DFT results

## La2Ti2O5Se2 in C2/m, No. 12
r2SCAN + SOC results
remark: The undoped crystal's own electrons and holes change the coefficient by 10 μV/K or more up to 10¹⁸ per cm³ at 900 K, and the second set's often at heavier doping and lower temperature too. Those values hang on the gap, and on giving electrons and holes the same relaxation time. r2SCAN usually makes a gap too narrow. HSE06 gives these bands a gap of 1.50 eV
intrinsic carrier concentration at 600 K: 4.1e+16 per cm³
intrinsic carrier concentration at 900 K: 1.1e+18 per cm³

## Ag2CuAsO4 in P1
HSE06 + SOC results
intrinsic carrier concentration at 600 K: 5.1e+15 per cm³
intrinsic carrier concentration at 900 K: 3e+17 per cm³

## wurtzite GaAs in P63mc, No. 186
HSE06 + SOC results
intrinsic carrier concentration at 600 K: 5.3e+13 per cm³
intrinsic carrier concentration at 900 K: 8.1e+15 per cm³

## Ba2Sr2Bi2S in I4/mmm, No. 139
r2SCAN + SOC results
remark: The undoped crystal's own electrons and holes change the coefficient by 10 μV/K or more up to 10¹⁸ per cm³ at 600 K and up to 10¹⁹ at 900 K, and the second set's often at heavier doping and lower temperature too. Those values hang on the gap, and on giving electrons and holes the same relaxation time. r2SCAN usually makes a gap too narrow. HSE06 gives these bands a gap of 0.60 eV
intrinsic carrier concentration at room temperature: 6.8e+14 per cm³
intrinsic carrier concentration at 600 K: 2.5e+17 per cm³
intrinsic carrier concentration at 900 K: 2.5e+18 per cm³

## Sr2Ca2BiSbO in I4mm
HSE06 + SOC results
intrinsic carrier concentration at 600 K: 2.6e+15 per cm³
intrinsic carrier concentration at 900 K: 1e+17 per cm³

## Sr2ZnSbN in P21/m, No. 11
r2SCAN + SOC results
remark: The undoped crystal's own electrons and holes change the coefficient by 10 μV/K or more up to 10¹⁹ per cm³ at 900 K, and the second set's often at heavier doping and lower temperature too. Those values hang on the gap, and on giving electrons and holes the same relaxation time. r2SCAN usually makes a gap too narrow. HSE06 gives these bands a gap of 1.00 eV
intrinsic carrier concentration at 600 K: 1.1e+17 per cm³
intrinsic carrier concentration at 900 K: 2e+18 per cm³

## HgS in P63/m, No. 176
r2SCAN + SOC results
remark: The undoped crystal's own electrons and holes change the coefficient by 10 μV/K or more up to 10¹⁸ per cm³ at 300 K, up to 10¹⁹ at 600 K and up to 10²⁰ at 900 K, and the second set's often at heavier doping and lower temperature too. Those values, of which some even have their sign reversed, hang on the gap, and on giving electrons and holes the same relaxation time. r2SCAN usually makes a gap too narrow. HSE06 gives these bands a gap of 0.67 eV
intrinsic carrier concentration at room temperature: 3.4e+17 per cm³
intrinsic carrier concentration at 600 K: 2.8e+18 per cm³
intrinsic carrier concentration at 900 K: 8e+18 per cm³

## InCl in Cmcm, No. 63
HSE06 + SOC results
intrinsic carrier concentration at 900 K: 1e+16 per cm³

## AlGeS in R-3m, No. 166
HSE06 + SOC results
intrinsic carrier concentration at 600 K: 4e+16 per cm³
intrinsic carrier concentration at 900 K: 8.9e+17 per cm³

## TlSmSe2 in R-3m, No. 166
r2SCAN + SOC results
intrinsic carrier concentration at 900 K: 1.9e+16 per cm³

## TlMo3Te3 in P63/m, No. 176
HSE06 + SOC results
intrinsic carrier concentration at room temperature: 4.8e+19 per cm³
intrinsic carrier concentration at 600 K: 6.8e+19 per cm³
intrinsic carrier concentration at 900 K: 1e+20 per cm³

## BiCuPtS3 in P212121, No. 19
HSE06 + SOC results
intrinsic carrier concentration at 600 K: 1.3e+16 per cm³
intrinsic carrier concentration at 900 K: 7.1e+17 per cm³

## Ba3SrN2F2 in Cm, No. 8
r2SCAN + SOC results
remark: The undoped crystal's own electrons and holes change the coefficient by 10 μV/K or more up to 10¹⁸ per cm³ at 900 K, and the second set's often at heavier doping and lower temperature too. Those values hang on the gap, and on giving electrons and holes the same relaxation time. r2SCAN usually makes a gap too narrow. HSE06 gives these bands a gap of 2.14 eV; The holes are so heavy that they may hop rather than move in bands, which the calculation assumes
intrinsic carrier concentration at 900 K: 9.9e+16 per cm³

## C11H9CuIN3O in P-1
r2SCAN + SOC results
remark: The undoped crystal's own electrons and holes change the coefficient by 10 μV/K or more up to 10¹⁹ per cm³ at 900 K, and the second set's often at heavier doping and lower temperature too. Those values, of which some even have their sign reversed, hang on the gap, and on giving electrons and holes the same relaxation time. r2SCAN usually makes a gap too narrow. HSE06 gives these bands a gap of 2.62 eV; The holes are so heavy that they may hop rather than move in bands, which the calculation assumes
intrinsic carrier concentration at 900 K: 4.4e+17 per cm³

## half-Heusler NbRhSn
HSE06 + SOC results
intrinsic carrier concentration at 900 K: 6.9e+16 per cm³

## In7GeIrO8 in F-43m, No. 216
HSE06 + SOC results
intrinsic carrier concentration at 900 K: 4.3e+16 per cm³